Task: estimate the DFT-r2SCAN result for diamond-cubic Ge (Fd-3m).
Answer: Hill-averaged shear modulus GH 54.63 GPa, VRH Young's modulus 130.6 GPa, C11 126.4 GPa, C12 44.01 GPa, C44 65.98 GPa and Poisson's ratio νH in the Hill approximation 0.196
When it is measured, the shear modulus is 54.6 GPa, the Young's modulus is 129 GPa, the C11 is 128.35 GPa (single crystal, 298 K), the C12 is 47.9 GPa (diamond, single crystal), the C44 is 67.1 GPa (diamond structure) and the Poisson's ratio is 0.26 (296 K).

Task: estimate the SevenNet-0 (machine-learned potential) result for WGeSi (I4mm).
Answer: Hill-averaged shear modulus GH 55.02 GPa, VRH Young's modulus 150.0 GPa, C11 221.4 GPa, C12 147.0 GPa, C13 146.2 GPa and C33 360.3 GPa

Q: What does SevenNet-l3i5 (machine-learned potential) give for Al2GaNb3N8 (Pm)?
A: The Hill-averaged shear modulus GH is 37.70 GPa, the VRH Young's modulus is 101.1 GPa, the Γ-point frequency of the computational cell's topmost phonon branch is 866.1 cm⁻¹, the formation energy referenced to the Pm phases of Ga3Nb3N8 and Al3Nb3N8 is -2.090 meV atom⁻¹, the Poisson's ratio νH in the Hill approximation is 0.341 and the polycrystalline longitudinal sound velocity is 5.980 km/s.

Task: estimate the MACE-MPA-0 (machine-learned potential) result for Co1 Mo1 Ta2 (Fm-3m, no. 225).
Answer: Hill-averaged shear modulus GH 90.98 GPa, VRH Young's modulus 242.6 GPa, C11 369.2 GPa, C12 179.9 GPa, C44 88.61 GPa and Poisson's ratio νH in the Hill approximation 0.334

Task: estimate the DFT-PBEsol result for YScTa2O8 (P2).
Answer: Hill-averaged shear modulus GH 49.87 GPa, VRH Young's modulus 133.0 GPa, Γ-point frequency of the computational cell's topmost phonon branch 810.3 cm⁻¹, Poisson's ratio νH in the Hill approximation 0.334, polycrystalline longitudinal sound velocity 5.286 km/s and polycrystalline transverse sound velocity 2.641 km/s

Q: What does PET-OMat-S (machine-learned potential) give for C1 N2 Nb1 Ti2 (P-3m1, no. 164)?
A: The Hill-averaged shear modulus GH is 148.2 GPa, the VRH Young's modulus is 374.3 GPa, the C11 is 454.4 GPa, the C12 is 140.5 GPa, the C13 is 188.7 GPa and the C33 is 426.1 GPa.

Task: estimate the PET-OMAD-S+D3(BJ) (machine-learned potential) result for In1 Li1 Na3 O6 V1 (P1, no. 1).
Answer: Hill-averaged shear modulus GH 12.87 GPa, VRH Young's modulus 35.33 GPa, Γ-point frequency of the computational cell's topmost phonon branch 831.7 cm⁻¹, Poisson's ratio νH in the Hill approximation 0.373, polycrystalline longitudinal sound velocity 4.343 km/s and polycrystalline transverse sound velocity 1.956 km/s

Q: What does SevenNet-0 (machine-learned potential) give for Cu4 Ga3 In1 O8 (P2/m, no. 10)?
A: The Hill-averaged shear modulus GH is 39.28 GPa, the VRH Young's modulus is 107.8 GPa and the Poisson's ratio νH in the Hill approximation is 0.372.

Task: estimate the MACE-MPA-0 (machine-learned potential) result for Co4 Ge1 Hf1 Si3 Zr1 (Amm2, no. 38).
Answer: Hill-averaged shear modulus GH 91.26 GPa, VRH Young's modulus 234.4 GPa, Γ-point frequency of the computational cell's topmost phonon branch 445.9 cm⁻¹ and formation energy referenced to the Cmmm phases of Co4HfZrSi4 and Co4HfZrGe4 0.411 meV atom⁻¹

Q: What does SevenNet-0 (machine-learned potential) give for Cd1 Mg2 O5 Zn2 (Cm, no. 8)?
A: The Hill-averaged shear modulus GH is 36.46 GPa, the VRH Young's modulus is 98.87 GPa and the Poisson's ratio νH in the Hill approximation is 0.356.

Task: estimate the MACE-MPA-0 (machine-learned potential) result for C5 Mo6 (C2/m, no. 12).
Answer: Hill-averaged shear modulus GH 105.5 GPa, VRH Young's modulus 278.8 GPa, Poisson's ratio νH in the Hill approximation 0.321, polycrystalline longitudinal sound velocity 6.907 km/s, polycrystalline transverse sound velocity 3.548 km/s and Debye characteristic temperature from elastic data 524.9 K

Q: What does PET-OMat-S (machine-learned potential) give for Hg2ZnTe3 (Imm2)?
A: The Hill-averaged shear modulus GH is 15.74 GPa, the VRH Young's modulus is 41.05 GPa and the Poisson's ratio νH in the Hill approximation is 0.304.